bare (001) surface of C54-TiSi₂, C atom (bonded to 3 H and N; one of 6 alike) of intact adsorbed ZrCp(NMe2)3, surface concentration Γ = 0.64 nm⁻²; RPBE ΔSCF on r²SCAN+rVV10 geometries (remark: its lab check passed, but had no case like this; the thin slab distorts; the surface is metastable, as it has a lower form; at best metastable, as a reacted form is lower); BE(C 1s) relative to the Fermi edge with single-line experimental calibration 285.85 eV
hydroxylated monoclinic HfO2(-111), with 2.3 terminal OH and 2.3 bridging OH per nm², reaction O-H* + HfCl4 → O-HfCl3* + HCl (first ligand exchange), 1.31 nm² cell; transition-state theory on RPBE//r²SCAN+rVV10 (remark: r2SCAN+rVV10 missed its lab check on barriers; other bonds change too; this method's largest rise lies between other states); log10 of the rate constant in s⁻¹ from the adsorbed state at 100 °C 3.8; log10 of the rate constant in s⁻¹ from the adsorbed state at 200 °C 5.7; log10 of the rate constant in s⁻¹ from the adsorbed state at 300 °C 6.9; log10 of the rate constant in s⁻¹ from the adsorbed state at 400 °C 7.8
cyclo[CH2CH2CH2CH2CH2] adsorbed on Ir(100); rev-vdW-DF2; longest C-C bond length in the adsorbate 1.55 Å
the gas-phase ion-pair formation e⁻ + Sc(NEtMe)2(OH) → Sc(NEtMe)(OH)⁻ (rearranged) + NEtMe⁺ (rearranged) + e⁻; ωB97M-V//ωB97X-D3(BJ) (remark: not checked against measurements); thermodynamic threshold energy at 0 K 8.27 eV